Simulation summary

[PBEsol0] AsBa4BrTe2 (I4/mmm, tetragonal), on the lattice of Ba4SbTe2Br: theoretical band gap = 2.1 eV
[DD-r²SCANH] Al5As7GaIn (R3m, rhombohedral), on the lattice of InGaAl5P7: theoretical band gap = 1.6 eV
[HSE06+D3(BJ)] C18H12CuS12 (P-1, triclinic): theoretical band gap = 0.0 eV
[LDA (VWN)] GaInSb2 (P4/mmm, tetragonal): theoretical band gap = 0.0 eV [experiment: Ga0.5In0.5Sb (alloy, F-43m): band gap 0.43 eV]
[SCAN] Ru2NiCuAl2 (P4mm), at 5 GPa: theoretical band gap = 0.0 eV
[r²SCAN+D3(BJ)] C6H15Cl3CuN2O (Pna2_1, orthorhombic), at 1 GPa: theoretical band gap = 1.5 eV
[LDA (VWN)] HfNi7 (P-6m2, hexagonal): theoretical band gap = 0.0 eV
[PBEsol] O3-CrLiO2, +1.6% uniaxial strain along [0001] (remark: not the ground state): theoretical band gap = 0.9 eV
[HSE06] Mg8S3Se4Te (P4/mmm, tetragonal): theoretical band gap = 2.1 eV
[r²SCAN+D3(BJ)] C2H6Hg (P2_1/c, monoclinic): theoretical band gap = 4.4 eV
[HSE06] MgPb3Se5Sn (R-3m, rhombohedral), R-3m order with 33% unlike pairs: theoretical band gap = 0.5 eV
[AM05] Pb3S2Te (C2/m), Immm order: theoretical band gap = 0.3 eV